When Sr$_2$PbSnF$_8$ (P4mm) is calculated with PBE+D3(BJ), the mean atomic volume is 16.4 Å³/atom.